Relaxed structures from a DFT study of interstitial C in InAl3P4 (P-43m)

They can include metastable forms and reference structures, such as a clean host or a free molecule. Learned potentials proposed many of the starting structures, and made any amorphous part.

A periodic cell (Al18CIn6P24, charge +2), relaxed in r2SCAN with forces of up to 0.15 eV/Å left:
49
Lattice="-5.5794 -5.5794 5.5794 -5.5794 5.5794 5.5794 -5.5794 0 -11.1589" pbc="T T T"
P -7.07 -1.434 -9.647
P -9.771 -1.537 -6.958
P -7.321 1.313 -6.87
P -9.807 4.212 -6.929
Al -8.214 -2.715 -5.621
In -5.479 0.053 -5.648
Al -8.536 2.816 -5.492
In -11.212 -5.431 -5.411
P -6.903 -1.432 -4.168
P -9.77 1.409 -4.049
P -9.518 -3.97 -3.943
Al -8.2 0.055 -2.896
Al -12.058 -2.787 -2.779
C -10.144 -2.799 -2.782
Al -2.781 -0.009 -2.784
Al -11.188 2.803 -2.765
P -9.47 -1.635 -1.636
P -4.104 -1.471 -1.479
P -12.607 1.41 -1.459
P -6.996 1.468 -1.474
P -9.666 4.139 -1.512
In -11.104 -0.145 -0.154
Al -8.177 -2.878 0.044
In -5.559 -0.014 -0.027
Al -8.355 2.785 -0.03
P -9.692 1.378 1.339
P -9.654 -4.103 1.426
P -12.595 -1.489 1.377
P -7.054 4.123 1.448
P -7.014 -1.418 1.461
P -4.189 1.468 1.495
Al -11.146 -2.792 2.735
Al -11.071 2.752 2.73
Al -5.649 -2.796 2.824
Al -13.759 -0.057 2.846
Al -2.951 -0.084 2.804
Al -8.373 0.013 2.767
Al -5.642 2.822 2.843
P -9.751 -1.436 4.053
P -12.491 1.438 4.111
P -7.086 -4.112 4.17
P -7.064 1.446 4.151
Al -8.526 -2.805 5.519
In -11.115 -0.043 5.618
In -5.609 -0.013 5.601
Al -8.373 2.807 5.591
P -7.35 -1.302 6.926
P -9.773 1.527 7.04
Al -8.538 0.097 8.423

A periodic cell (Al18CIn6P24, charge +4), relaxed in r2SCAN with forces of up to 0.26 eV/Å left:
49
Lattice="-5.5794 -5.5794 5.5794 -5.5794 5.5794 5.5794 -5.5794 0 -11.1589" pbc="T T T"
P -7.056 1.403 -7.048
Al -8.402 -2.769 -5.868
In -5.397 0.104 -5.759
Al -8.365 2.741 -5.58
P -9.692 1.404 -4.163
P -12.564 4.119 -4.103
P -7.2 -1.747 -3.957
P -9.41 -3.96 -3.945
C -7.964 -3.194 -3.187
Al -2.717 0.004 -2.803
Al -11.148 2.71 -2.841
Al -5.582 2.743 -2.8
Al -11.237 -2.692 -2.7
Al -8.476 0.042 -2.686
P -7.201 -3.963 -1.742
P -15.205 -1.495 -1.499
P -12.611 1.411 -1.522
P -7.001 1.409 -1.473
P -9.807 -1.386 -1.375
P -4.009 -1.396 -1.413
P -9.731 3.953 -1.407
Al -8.477 -2.691 0.046
In -5.56 -0.016 -0.005
Al -8.299 2.71 0.012
In -11.242 0.067 0.074
P -12.595 -1.535 1.43
P -7.014 -1.481 1.413
P -9.641 1.404 1.443
P -4.107 1.454 1.411
P -7.021 4.116 1.427
P -9.683 -4.17 1.47
Al -5.56 -2.801 2.715
Al -2.792 0.007 2.718
Al -13.969 -0.291 2.815
Al -8.306 -0.023 2.769
Al -10.856 2.811 2.821
Al -5.546 2.751 2.763
P -9.651 -1.508 4.034
P -4.162 -1.411 4.009
P -6.978 -4.091 4.094
P -7.003 1.443 4.094
In -5.712 5.367 5.352
In -5.577 -0.016 5.541
Al -8.291 2.777 5.549
Al -8.35 -2.823 5.556
In -10.915 -0.218 5.699
P -7.021 -1.478 6.98
P -9.661 1.472 6.985
Al -8.346 -0.03 8.309

A periodic cell (Al18CIn6P24), relaxed in r2SCAN with forces of up to 0.25 eV/Å left:
49
Lattice="-5.5794 -5.5794 5.5794 -5.5794 5.5794 5.5794 -5.5794 0 -11.1589" pbc="T T T"
P -6.981 1.465 -7.115
In -5.46 0.094 -5.657
Al -8.376 2.701 -5.672
Al -8.336 -2.627 -5.622
In -10.977 -5.469 -5.395
P -6.976 -1.311 -4.181
P -9.721 1.452 -4.158
P -12.573 4.149 -4.128
P -9.534 -3.798 -3.957
Al -11.203 -2.613 -2.779
Al -5.538 -2.616 -2.812
Al -8.369 0.037 -2.795
Al -11.25 2.678 -2.809
Al -5.5 2.69 -2.782
C -8.43 -4.433 -2.721
Al -2.678 0.043 -2.745
P -7.202 -3.793 -1.613
P -12.742 1.452 -1.456
P -15.297 -1.421 -1.427
P -4.07 -1.357 -1.439
P -9.751 -1.319 -1.41
P -7.018 1.451 -1.431
P -9.831 3.838 -1.337
Al -8.392 -2.622 0.048
In -5.551 0.037 0.04
In -11.254 0.093 0.051
Al -8.357 2.691 0.093
P -12.502 -1.7 1.339
P -7.025 4.168 1.416
P -9.583 -4.12 1.454
P -7.032 -1.366 1.513
P -9.756 1.46 1.537
P -4.104 1.514 1.47
Al -2.761 0.029 2.744
Al -5.582 -2.743 2.789
Al -13.969 -0.706 2.797
Al -8.397 0.031 2.841
Al -5.583 2.848 2.783
P -9.743 -1.435 4.124
P -4.124 -1.379 4.069
P -7.055 1.518 4.109
P -6.935 -4.085 4.221
In -11.334 0.116 5.386
In -5.605 0.035 5.529
Al -8.375 -2.736 5.586
Al -8.365 2.844 5.572
P -9.805 1.497 6.938
P -7.092 -1.35 7.013
Al -8.489 0.04 8.322

A periodic cell (Al18CIn6P24, charge -2), relaxed in r2SCAN with forces of up to 0.19 eV/Å left:
49
Lattice="-5.5794 -5.5794 5.5794 -5.5794 5.5794 5.5794 -5.5794 0 -11.1589" pbc="T T T"
Al -8.353 0.096 -8.352
P -7.086 1.606 -6.981
Al -8.42 -2.717 -5.615
In -5.628 0.05 -5.627
Al -8.371 3.099 -5.537
P -9.809 -3.972 -4.153
P -9.698 1.564 -4.175
P -7.079 -1.396 -4.144
P -7.208 3.357 -3.294
Al -5.594 -2.771 -2.868
Al -2.717 -0.04 -2.851
Al -11.205 -2.688 -2.761
Al -8.387 0.093 -2.787
Al -11.188 2.848 -2.833
Al -5.264 2.592 -2.634
P -7.073 -4.132 -1.602
P -9.74 4.223 -1.556
P -4.11 -1.452 -1.525
P -12.683 1.556 -1.53
P -9.772 -1.373 -1.411
P -6.959 1.347 -1.371
Al -8.403 2.794 -0.165
Al -8.373 -2.79 -0.097
In -5.547 -0.093 0.046
In -11.449 -0.028 0.045
C -13.166 -0.957 0.983
P -9.769 1.451 1.35
P -7.05 4.084 1.342
P -9.579 -4.208 1.383
P -7.066 -1.492 1.442
P -1.483 -1.383 1.42
P -4.106 1.469 1.415
Al -13.962 0.003 2.497
Al -8.383 0.047 2.712
Al -5.595 2.817 2.695
Al -5.588 -2.771 2.765
P -7.03 -4.118 4.093
P -4.155 -1.378 4.08
P -7.038 1.492 4.056
P -9.564 -1.417 4.157
In -11.214 -0.012 5.447
Al -8.371 2.829 5.526
In -5.558 -5.537 5.555
Al -8.298 -2.761 5.592
In -5.584 0.085 5.58
P -9.763 1.497 6.933
P -7.049 -1.369 7.036
Al -8.437 0.085 8.311
P -9.785 -1.394 9.577

A periodic cell (Al18CIn6P24, charge -1, atomic moments summing to 0.4 μB), relaxed in r2SCAN with forces of up to 0.28 eV/Å left:
49
Lattice="-5.5794 -5.5794 5.5794 -5.5794 5.5794 5.5794 -5.5794 0 -11.1589" pbc="T T T"
Al -8.349 0.099 -8.356
P -7.084 1.615 -6.984
Al -8.409 -2.707 -5.632
In -5.633 0.045 -5.633
In -11.128 0.092 -5.585
Al -8.417 3.127 -5.599
P -9.827 -3.959 -4.196
P -9.657 1.58 -4.162
P -7.071 -1.406 -4.147
P -7.178 3.417 -3.25
Al -11.209 -2.682 -2.775
Al -2.726 -0.049 -2.847
Al -8.379 0.063 -2.782
Al -11.176 2.851 -2.828
Al -5.229 2.525 -2.62
P -7.088 -4.138 -1.614
P -4.114 -1.46 -1.522
P -12.67 1.546 -1.523
P -9.737 4.224 -1.549
P -9.765 -1.384 -1.421
P -6.955 1.332 -1.361
Al -8.364 -2.789 -0.098
Al -8.407 2.786 -0.138
In -11.419 -0.041 0.029
In -5.53 -0.102 0.059
C -13.122 -0.999 1.038
P -9.577 -4.222 1.363
P -7.067 -1.49 1.442
P -1.483 -1.392 1.427
P -9.772 1.435 1.358
P -4.102 1.476 1.42
P -7.048 4.083 1.351
Al -14.042 0.046 2.484
Al -8.384 0.037 2.721
Al -11.172 2.8 2.714
Al -5.599 2.804 2.701
Al -5.594 -2.769 2.768
P -7.056 -4.103 4.084
P -4.145 -1.378 4.07
P -7.034 1.484 4.068
P -9.602 -1.422 4.151
In -5.606 -5.526 5.544
In -11.225 0.003 5.462
Al -8.372 2.824 5.528
Al -8.311 -2.746 5.593
P -9.768 1.502 6.937
P -7.039 -1.35 7.028
Al -8.427 0.101 8.3
P -9.8 -1.361 9.571

A periodic cell (Al18CIn6P24, charge +1, atomic moments summing to 0.4 μB), relaxed in r2SCAN with forces of up to 0.15 eV/Å left:
49
Lattice="-5.5794 -5.5794 5.5794 -5.5794 5.5794 5.5794 -5.5794 0 -11.1589" pbc="T T T"
P -7.013 -1.434 -9.707
P -6.984 1.464 -7.112
Al -8.381 2.713 -5.675
Al -8.319 -2.605 -5.63
In -5.494 0.109 -5.62
In -11.009 -5.507 -5.419
P -6.996 -1.301 -4.165
P -9.722 1.47 -4.153
P -9.548 -3.823 -3.967
C -8.389 -4.463 -2.768
Al -5.532 -2.595 -2.837
Al -8.37 0.071 -2.791
Al -11.255 2.699 -2.811
Al -5.492 2.704 -2.775
Al -11.209 -2.595 -2.747
Al -2.686 0.035 -2.744
P -7.19 -3.822 -1.61
P -12.74 1.46 -1.457
P -15.292 -1.42 -1.432
P -4.091 -1.362 -1.437
P -9.741 -1.305 -1.418
P -7.018 1.472 -1.428
P -9.849 3.876 -1.319
In -5.557 0.046 0.041
In -11.239 0.11 0.033
Al -8.416 -2.604 0.051
Al -8.358 2.71 0.097
P -12.481 -1.683 1.322
P -7.027 4.163 1.426
P -9.582 -4.116 1.456
P -7.028 -1.38 1.499
P -9.756 1.464 1.535
P -4.107 1.512 1.473
Al -2.771 0.028 2.748
Al -5.581 -2.758 2.788
Al -13.962 -0.778 2.793
Al -8.392 0.026 2.833
Al -5.582 2.841 2.788
P -9.726 -1.44 4.126
P -4.131 -1.387 4.081
P -7.059 1.514 4.104
P -6.942 -4.091 4.218
In -11.307 0.073 5.415
In -5.602 0.049 5.529
Al -8.367 -2.747 5.595
Al -8.373 2.834 5.565
P -9.797 1.488 6.941
P -7.067 -1.357 7.011
Al -8.476 0.033 8.32

A periodic cell (Al18CIn6P24, charge +3, atomic moments summing to 0.5 μB), relaxed in r2SCAN with forces of up to 0.16 eV/Å left:
49
Lattice="-5.5794 -5.5794 5.5794 -5.5794 5.5794 5.5794 -5.5794 0 -11.1589" pbc="T T T"
P -7.048 1.393 -7.021
Al -8.388 -2.783 -5.83
In -5.454 0.017 -5.69
Al -8.364 2.739 -5.579
P -9.697 1.415 -4.152
P -12.556 4.14 -4.108
P -9.453 -3.972 -3.95
P -7.208 -1.704 -3.95
C -7.932 -3.232 -3.221
Al -2.721 0.003 -2.793
Al -11.151 2.723 -2.837
Al -5.582 2.737 -2.799
Al -11.203 -2.746 -2.722
Al -8.448 0.02 -2.717
P -7.205 -3.971 -1.702
P -15.206 -1.49 -1.499
P -12.614 1.413 -1.524
P -7.013 1.418 -1.466
P -9.783 -1.413 -1.394
P -4.025 -1.408 -1.422
P -9.719 3.968 -1.421
Al -8.456 -2.743 0.023
In -11.22 0.041 0.042
In -5.572 -0.02 -0.007
Al -8.305 2.724 0.011
P -12.592 -1.53 1.429
P -7.031 -1.485 1.415
P -9.652 1.411 1.438
P -4.108 1.449 1.415
P -7.015 4.14 1.413
P -9.7 -4.183 1.477
Al -5.567 -2.792 2.722
Al -2.787 0.01 2.739
Al -13.958 -0.26 2.802
Al -8.311 -0.018 2.763
Al -10.899 2.803 2.809
Al -5.545 2.771 2.752
P -9.652 -1.505 4.034
P -4.151 -1.424 4.025
P -6.972 -4.097 4.11
P -6.999 1.451 4.089
In -5.62 5.437 5.419
In -5.572 -0.017 5.548
Al -8.286 2.793 5.548
Al -8.35 -2.811 5.564
In -10.977 -0.14 5.605
P -7.017 -1.482 6.995
P -9.672 1.48 6.974
Al -8.351 -0.029 8.297

A periodic cell (Al18CIn6P24), relaxed in r2SCAN with forces of up to 0.13 eV/Å left:
49
Lattice="-5.5794 -5.5794 5.5794 -5.5794 5.5794 5.5794 -5.5794 0 -11.1589" pbc="T T T"
Al -8.249 -0.009 -8.342
P -9.622 -1.46 -7.034
P -6.97 1.479 -7.011
Al -8.305 2.966 -5.669
Al -8.281 -2.784 -5.564
In -11.048 -0.008 -5.554
In -5.543 0.012 -5.55
P -9.607 -4.161 -4.157
P -9.619 1.538 -4.193
P -12.502 -1.451 -4.084
P -6.991 -1.441 -4.085
Al -11.127 2.81 -2.86
Al -11.071 -2.838 -2.807
Al -8.356 0.022 -2.807
Al -5.585 -2.778 -2.701
Al -2.838 0.042 -2.712
Al -5.602 2.766 -2.735
Al -13.811 -0.074 -2.582
P -9.647 -1.465 -1.457
P -9.745 4.17 -1.53
P -12.487 1.508 -1.43
P -7.072 1.454 -1.405
P -6.961 -4.161 -1.349
P -4.148 -1.408 -1.332
C -14.771 -1.336 -1.319
In -16.388 -0.215 -0.153
Al -8.55 2.765 -0.085
Al -8.326 -2.79 0.032
In -11.119 -0.024 0.022
In -5.626 0.067 0.13
P -7.354 4.161 1.33
P -9.703 -4.09 1.499
P -12.56 -1.443 1.508
P -9.722 1.44 1.525
P -7.031 -1.466 1.55
P -4.031 1.568 1.625
Al -6.354 2.601 2.698
Al -13.871 0.027 2.825
P -4.394 3.651 2.769
Al -5.544 -2.819 2.856
Al -8.489 -0.117 2.858
P -6.907 -4.24 4.184
P -9.717 -1.581 4.23
P -7.249 1.267 4.299
Al -8.231 -2.836 5.63
Al -8.435 2.788 5.704
In -11.086 -0.092 5.752
P -6.946 4.147 6.942
P -9.644 1.399 7.194

A periodic cell (Al18CIn6P24), relaxed in r2SCAN with forces of up to 0.21 eV/Å left:
49
Lattice="-5.5794 -5.5794 5.5794 -5.5794 5.5794 5.5794 -5.5794 0 -11.1589" pbc="T T T"
P -7.015 1.376 -6.983
Al -8.336 -2.891 -6.292
In -10.911 -5.4 -5.555
In -11.07 -0.075 -5.587
Al -8.322 2.766 -5.585
In -5.748 -0.211 -5.435
C -8.14 -2.969 -4.45
P -9.62 1.4 -4.157
P -12.443 4.214 -4.183
P -4.199 1.341 -4.094
P -9.478 -3.984 -3.856
P -7.178 -1.63 -3.785
Al -11.043 2.783 -2.895
Al -2.761 -0.033 -2.765
Al -5.593 2.755 -2.776
Al -11.167 -2.803 -2.685
Al -8.42 0.013 -2.633
P -12.473 1.284 -1.773
P -15.211 -1.453 -1.463
P -4.049 -1.458 -1.374
P -7.035 1.467 -1.385
P -9.751 4.034 -1.352
P -7.037 -4.177 -1.344
P -9.795 -1.428 -1.327
Al -8.46 -2.851 0.027
In -5.572 -0.022 0.024
In -11.268 0.09 0.115
Al -8.368 2.758 0.083
P -7.092 -1.479 1.413
P -4.096 1.487 1.407
P -12.652 -1.47 1.515
P -9.719 1.46 1.54
P -7.006 4.094 1.502
Al -5.604 -2.82 2.648
Al -2.711 0.057 2.672
Al -8.36 -0.021 2.806
Al -5.535 2.774 2.818
Al -13.952 -0.088 2.958
Al -11.114 2.751 2.967
P -4.163 -1.388 3.85
P -6.949 -4.149 4.082
P -9.689 -1.49 4.105
P -6.968 1.403 4.135
Al -8.326 -2.836 5.495
In -11.124 -0.06 5.608
Al -8.237 2.804 5.583
P -6.964 -1.576 6.952
P -9.631 1.438 6.983
Al -8.331 -0.129 8.206

A periodic cell (Al18CIn6P24, charge -1, atomic moments summing to 0.4 μB), relaxed in r2SCAN with forces of up to 0.27 eV/Å left:
49
Lattice="-5.5794 -5.5794 5.5794 -5.5794 5.5794 5.5794 -5.5794 0 -11.1589" pbc="T T T"
P -7.125 1.481 -7.13
P -8.813 -1.302 -6.344
In -5.745 -0.049 -5.651
Al -8.407 2.77 -5.609
Al -8.166 -3.126 -5.223
P -9.767 1.419 -4.184
P -9.768 -4.28 -4.01
P -6.921 -1.531 -3.955
Al -11.203 -2.781 -2.821
Al -8.395 -0.024 -2.842
Al -2.787 0.044 -2.815
Al -11.201 2.766 -2.793
Al -5.594 2.772 -2.822
P -9.701 -1.497 -1.511
P -7.077 1.459 -1.497
P -7.025 -4.169 -1.445
P -4.054 -1.428 -1.411
P -12.587 1.36 -1.431
P -9.753 4.064 -1.422
Al -8.41 -2.84 -0.039
In -11.123 -0.089 -0.006
In -5.618 0.012 -0.043
In -0.058 -0.03 -0.028
Al -8.391 2.767 0.003
P -4.168 1.544 1.335
P -9.77 -4.167 1.4
P -12.647 -1.485 1.444
P -7.1 -1.461 1.365
P -9.716 1.431 1.447
P -7.063 4.141 1.43
P -1.51 -1.438 1.494
Al -8.373 -0.005 2.739
Al -3.05 -0.016 2.741
Al -5.6 2.811 2.734
Al -5.547 -2.595 2.759
Al -13.966 -0.095 2.86
Al -11.058 2.761 2.898
C -4.489 -1.163 3.557
P -6.988 -4.063 4.068
P -9.714 -1.441 4.071
P -7.065 1.486 4.062
P -4.144 4.126 4.087
In -5.548 -0.055 5.34
Al -8.362 -2.759 5.504
In -11.131 -0.003 5.599
Al -8.339 2.787 5.604
P -6.996 -1.429 6.928
P -9.703 1.486 7.054
Al -8.356 -0.014 8.333

A periodic cell (Al18CIn6P24, charge -2), relaxed in r2SCAN with forces of up to 0.18 eV/Å left:
49
Lattice="-5.5794 -5.5794 5.5794 -5.5794 5.5794 5.5794 -5.5794 0 -11.1589" pbc="T T T"
P -7.047 1.45 -7.051
Al -8.358 -2.787 -5.619
In -5.594 -0.016 -5.605
Al -8.346 2.829 -5.601
In -11.019 -0.039 -5.467
P -9.707 -4.1 -4.159
P -7.123 -1.382 -4.156
P -12.588 -1.494 -4.117
P -9.657 1.522 -4.074
Al -11.14 -2.779 -2.756
Al -8.382 0.036 -2.755
Al -2.803 -0.019 -2.816
Al -5.623 2.743 -2.78
Al -11.214 2.829 -2.83
P -6.974 -4.107 -1.583
P -9.739 4.202 -1.575
P -4.186 -1.465 -1.537
P -12.639 1.439 -1.513
P -9.712 -1.411 -1.402
P -7.12 1.488 -1.386
Al -8.337 -2.841 -0.062
In -5.596 -0.003 -0.028
Al -8.64 2.78 0.029
In -11.059 0.233 0.069
C -10.127 1.946 1.008
P -9.715 -4.13 1.426
P -6.941 -1.616 1.41
P -1.519 -1.471 1.383
P -12.544 -1.406 1.408
P -7.101 4.113 1.381
P -4.159 1.411 1.493
P -8.862 1.61 2.3
Al -11.105 2.768 2.506
Al -13.929 0.025 2.721
Al -5.522 -2.897 2.753
Al -2.801 -0.029 2.78
Al -5.702 2.729 2.759
Al -8.146 -0.351 2.998
P -7.027 -4.158 4.112
P -4.12 -1.496 4.102
P -4.153 4.097 4.082
P -9.716 -1.628 4.202
P -6.895 1.329 4.256
Al -8.405 2.723 5.434
In -11.184 -0.015 5.515
Al -8.364 -2.892 5.633
In -5.573 5.553 5.573
P -9.67 1.396 6.961
Al -8.373 -0.036 8.337

A periodic cell (Al18CIn6P24), relaxed in r2SCAN with forces of up to 0.10 eV/Å left:
49
Lattice="-5.5794 -5.5794 5.5794 -5.5794 5.5794 5.5794 -5.5794 0 -11.1589" pbc="T T T"
P -7.19 1.418 -7.084
P -8.35 -1.881 -6.757
In -5.739 -0.072 -5.641
Al -8.44 2.774 -5.605
Al -8.238 -3.006 -4.837
P -9.759 1.346 -4.235
P -9.87 -4.291 -3.917
P -6.902 -1.421 -3.812
Al -11.184 2.761 -2.885
Al -2.787 0.074 -2.821
Al -5.615 2.796 -2.826
Al -11.297 -2.779 -2.746
Al -8.441 0.036 -2.746
P -7.086 1.498 -1.463
P -12.776 1.583 -1.51
P -7.08 -4.132 -1.431
P -9.822 -1.416 -1.447
P -4.015 -1.418 -1.405
P -9.781 4.024 -1.42
In -5.606 0.018 -0.062
Al -8.452 -2.78 -0.007
In -11.262 0.054 0.045
Al -8.401 2.787 0.039
P -4.163 1.528 1.339
P -9.793 -4.15 1.399
P -7.074 -1.435 1.379
P -1.456 -1.431 1.388
P -7.068 4.155 1.447
P -12.703 -1.457 1.451
P -9.747 1.465 1.479
Al -5.484 -2.594 2.724
Al -2.997 -0.051 2.655
Al -8.381 -0.005 2.741
Al -5.598 2.804 2.729
Al -14.006 -0.097 2.906
Al -11.055 2.783 2.963
C -4.259 -1.32 3.615
P -6.98 -4.009 4.034
P -9.732 -1.433 4.07
P -6.992 1.407 4.055
In -5.423 -0.216 5.253
In -5.62 -5.559 5.472
Al -8.367 -2.75 5.506
In -11.17 0 5.576
Al -8.283 2.752 5.551
P -6.985 -1.423 6.929
P -9.708 1.493 6.981
Al -8.396 0.004 8.275
P -9.712 -1.443 9.642

A periodic cell (Al18CIn6P24), relaxed in r2SCAN with forces of up to 0.10 eV/Å left:
49
Lattice="-5.5794 -5.5794 5.5794 -5.5794 5.5794 5.5794 -5.5794 0 -11.1589" pbc="T T T"
P -7.114 1.388 -7.033
Al -8.389 2.86 -5.686
Al -8.414 -2.916 -5.604
In -5.695 -0.022 -5.509
P -9.853 1.642 -4.299
P -9.745 -4.192 -4.111
P -4.178 1.371 -4.068
P -7.2 -1.591 -4.009
P -12.561 -1.53 -4.048
Al -8.225 0.748 -2.992
Al -11.254 2.83 -2.784
Al -2.829 -0.049 -2.746
Al -11.082 -2.853 -2.619
P -8.346 -1.207 -1.939
P -4.182 -1.556 -1.506
P -12.558 1.359 -1.461
P -6.873 1.741 -1.409
P -9.781 4.117 -1.429
C -9.852 -1.965 -1.346
In -10.991 -0.304 -0.247
Al -8.568 -2.923 -0.092
In -5.71 -0.116 -0.095
Al -8.416 2.823 0.034
P -9.713 1.313 1.334
P -7.137 -1.565 1.4
P -12.58 -1.487 1.39
P -1.538 -1.466 1.427
P -4.203 1.384 1.397
P -7.07 4.109 1.495
Al -8.324 -0.012 2.747
Al -11.179 2.623 2.744
Al -5.64 -2.841 2.754
Al -11.027 -2.661 2.776
Al -13.954 -0.065 2.755
Al -2.874 -0.029 2.759
Al -5.584 2.752 2.768
P -7.071 -4.16 4.135
P -4.145 -1.54 4.1
P -12.651 1.344 4.121
P -7.02 1.423 4.116
P -9.602 -1.403 4.158
Al -8.412 2.737 5.55
Al -8.36 -2.829 5.623
In -11.183 -0.065 5.587
In -5.606 -0.102 5.563
In -5.616 5.538 5.572
P -9.731 1.424 7.013
Al -8.359 -0.002 8.319
P -9.728 -1.417 9.627

A periodic cell (Al18CIn6P24), relaxed in r2SCAN with forces of up to 0.24 eV/Å left:
49
Lattice="-5.5794 -5.5794 5.5794 -5.5794 5.5794 5.5794 -5.5794 0 -11.1589" pbc="T T T"
Al -8.348 -0.008 -8.341
P -6.961 1.455 -7.069
P -9.638 -1.428 -6.946
Al -8.338 2.766 -5.655
Al -8.25 -2.747 -5.57
In -5.338 0.21 -5.553
In -11.159 0.005 -5.545
In -11.139 5.555 -5.545
P -9.644 -4.112 -4.169
P -6.873 -1.335 -4.181
P -9.683 1.508 -4.157
P -12.594 4.118 -4.077
Al -11.189 -2.791 -2.913
Al -8.3 0.073 -2.89
Al -13.951 0.003 -2.766
Al -11.124 2.801 -2.756
Al -5.585 2.812 -2.678
Al -2.809 -0.061 -2.612
P -9.746 -1.371 -1.694
P -9.64 4.151 -1.456
P -12.561 1.433 -1.441
P -7.022 1.41 -1.404
P -4.182 -1.523 -1.341
Al -8.34 -2.891 -0.695
In -11.094 -0.041 0.001
Al -8.329 2.793 0.003
In -5.757 -0.177 0.143
C -8.059 -3.024 1.144
P -12.556 -1.554 1.381
P -9.632 1.425 1.427
P -4.205 1.367 1.488
P -7.085 4.138 1.527
P -9.472 -3.954 1.723
P -7.179 -1.603 1.793
Al -13.927 -0.107 2.627
Al -11.051 2.817 2.687
Al -5.599 2.78 2.807
Al -8.435 0.032 2.949
Al -5.545 -2.8 2.978
P -12.481 1.308 3.789
P -4.124 4.117 4.116
P -7.053 -4.146 4.241
P -7.04 1.485 4.195
P -9.813 -1.387 4.271
Al -8.47 -2.817 5.614
In -11.31 0.153 5.715
Al -8.375 2.775 5.667
P -7.097 -1.451 7.006
P -9.728 1.49 7.131

A periodic cell (Al18CIn6P24, charge +3, atomic moments summing to 0.5 μB), relaxed in r2SCAN with forces of up to 0.19 eV/Å left:
49
Lattice="-5.5794 -5.5794 5.5794 -5.5794 5.5794 5.5794 -5.5794 0 -11.1589" pbc="T T T"
P -7.033 -1.438 -9.689
P -7.011 1.447 -7.091
Al -8.255 -2.573 -5.691
Al -8.395 2.725 -5.66
In -5.497 0.116 -5.622
P -7.013 -1.314 -4.149
P -9.722 1.477 -4.148
P -9.543 -3.864 -3.938
Al -5.458 -2.562 -2.912
C -8.378 -4.408 -2.783
Al -8.37 0.098 -2.791
Al -11.245 2.712 -2.821
Al -5.5 2.716 -2.763
Al -11.287 -2.559 -2.668
Al -2.698 0.034 -2.739
P -7.208 -3.864 -1.631
P -12.718 1.449 -1.467
P -15.276 -1.419 -1.444
P -4.101 -1.374 -1.431
P -9.725 -1.317 -1.433
P -7.018 1.478 -1.432
P -9.847 3.904 -1.32
In -11.233 0.119 0.034
In -5.558 0.059 0.033
Al -8.481 -2.57 0.11
In -16.678 0.005 0.074
Al -8.344 2.722 0.083
P -12.473 -1.661 1.318
P -7.044 4.164 1.44
P -9.604 -4.128 1.464
P -7.012 -1.39 1.485
P -9.728 1.448 1.516
P -4.113 1.513 1.473
Al -5.582 -2.769 2.79
Al -13.953 -0.795 2.79
Al -8.367 0.024 2.832
Al -2.795 0.025 2.75
Al -5.583 2.834 2.787
P -9.707 -1.443 4.109
P -4.146 -1.396 4.096
P -7.051 1.515 4.105
P -6.966 -4.078 4.205
In -11.221 0.006 5.496
In -5.602 0.061 5.54
Al -8.373 -2.754 5.602
Al -8.369 2.825 5.56
P -7.06 -1.367 7.007
P -9.78 1.501 6.953
Al -8.466 0.035 8.315

A periodic cell (Al36CIn12P48, charge +2), relaxed in r2SCAN:
97
Lattice="5.5794 11.1589 5.5794 5.5794 5.5794 -11.1589 -5.5794 11.1589 -5.5794" pbc="T T T"
P 1.674 20.69 -12.777
P 4.091 12.608 -12.579
P 1.455 15.303 -12.624
In 0.017 16.753 -11.163
Al 2.78 13.967 -11.141
Al 2.96 19.431 -11.106
In 5.566 5.724 -10.997
P 3.856 9.861 -9.848
P 1.376 12.679 -9.719
P -1.477 15.312 -9.725
P 4.145 15.279 -9.701
P 1.474 18.205 -9.726
P 7.069 18.192 -9.657
P 4.137 20.886 -9.701
P 7.037 23.791 -9.683
Al 4.701 8.372 -8.372
C 6.613 8.367 -8.356
Al 2.651 11.251 -8.352
Al 5.595 13.943 -8.365
Al -0.035 14.005 -8.37
Al 2.802 16.732 -8.379
Al 0.019 19.528 -8.373
Al 5.562 19.516 -8.378
Al 2.761 22.314 -8.381
Al 8.359 22.317 -8.365
Al 5.566 25.113 -8.365
Al -2.812 11.171 -8.344
Al 8.397 16.727 -8.334
P 4.126 12.592 -7.067
P 6.959 20.898 -7.071
P 4.083 23.792 -7.057
P 1.415 9.716 -7.018
P -1.448 12.621 -7.035
P 1.474 15.278 -7.044
P 7.034 15.281 -7.029
P 4.105 18.198 -7.044
P 9.697 18.223 -6.992
P 1.453 20.863 -7.027
P 3.84 6.883 -6.9
In 5.593 11.028 -5.731
Al 8.227 19.518 -5.657
Al -2.806 8.387 -5.559
In -0.004 11.185 -5.554
Al 2.808 13.935 -5.586
Al 8.361 13.947 -5.582
Al -2.635 14.057 -5.616
In 5.554 16.732 -5.597
In 0.106 16.811 -5.596
Al 2.798 19.544 -5.571
In 5.525 22.344 -5.584
Al 2.657 8.378 -5.491
P 4.146 9.668 -4.165
P 7.007 12.535 -4.216
P 1.389 7.003 -4.068
P -1.427 9.688 -4.121
P 1.503 12.591 -4.123
P -1.311 15.303 -4.133
P 4.12 15.273 -4.136
P 9.68 15.296 -4.1
P 6.987 18.195 -4.12
P 1.484 18.252 -4.067
P 4.103 20.886 -4.106
P -3.908 12.776 -3.928
Al -2.608 16.8 -2.877
Al -0.002 2.789 -2.771
Al 2.791 5.584 -2.777
Al 2.821 11.12 -2.798
Al 0.111 13.948 -2.776
Al 5.541 13.871 -2.841
Al 8.212 16.636 -2.804
Al 2.81 16.741 -2.786
Al 5.544 19.539 -2.779
Al -0.023 8.346 -2.738
Al -2.623 11.096 -2.681
Al 0.026 19.594 -2.732
P 4.146 7.032 -1.456
P 1.491 9.661 -1.458
P 4.11 12.585 -1.459
P 6.937 15.2 -1.453
P 1.464 4.114 -1.424
P -1.318 12.59 -1.433
P 1.507 15.292 -1.424
P -1.419 18.214 -1.428
P 4.101 18.213 -1.441
P 1.43 20.97 -1.339
In 0.024 5.598 0.006
Al 2.83 8.358 0.014
In 0.103 11.111 0.049
In 5.584 11.164 0.008
Al 2.812 13.928 0.023
Al 8.343 13.945 0.002
In 0.038 16.742 0.01
In 5.541 16.726 -0.002
P 1.485 7.015 1.479
P 4.143 9.705 1.475
P 7.028 12.621 1.476
P 4.12 15.276 1.481
